First-principles data

r2SCAN gives AgF6GeLi (P-31c, trigonal) a hole self-trapping energy of 1.22 eV and a depth of the self-trapped hole's level of 2.65 eV. HSE06 gives SiTa2Te4 (P21/c, monoclinic) a calculated least direct gap of 0.67 eV and a calculated band gap with spin-orbit coupling of 0.20 eV. the study of a defect in HSE06 (on r2SCAN+rVV10's structures) gives a vacancy on the nitrogen sublattice (VN) in Al4H3N5 (P3, trigonal) a defect's donor level by HSE06, below the conduction-band bottom of 1.42 eV, a defect's acceptor level by HSE06, above the valence-band top of 4.10 eV and a distance of the anion vacancy's deepest level from a band edge, by HSE06 of 1.42 eV. r2SCAN gives FLi3O (Pm-3m, cubic) a shear modulus of 54 GPa and a Young's modulus of 131 GPa. r2SCAN+rVV10 gives the sodium scandium tin nitride NaScSnN2 (P63mc, hexagonal) a density of 4.65 g/cm³, an energy above competing phases of 181 meV/atom and a cohesive energy of 4.54 eV/atom. r2SCAN gives the potassium gold hafnium oxide K5Au3Hf4O12 (C2/m, monoclinic) a shear modulus of 43 GPa and a Young's modulus of 112 GPa. r2SCAN+U gives the silver molybdenum oxide AgMo2O7 (P-421m, tetragonal) a net moment of 0.00 μB per atom. r2SCAN+U gives Ba4Cu3O7 (I-43m) a volume of 16.4 Å³ per atom. r2SCAN predicts that the (111) surface of Cu6MgO8 (Fm-3m) has a surface energy of 0.79 J/m². the study of adsorption in HSE06+D4 (starting from r2SCAN's structures) predicts that the (11-24) surface of sodium copper telluride NaCuTe (P63/mmc, hexagonal) has an adsorption energy of CO by HSE06+D4 of -0.74 eV. HSE06 predicts that Cu3NaSe8Sn2Zn2 (P-4, tetragonal) has a calculated band gap of 1.08 eV. r2SCAN+rVV10 gives GaOF (Pmmn) an energy of formation of -2.42 eV per atom.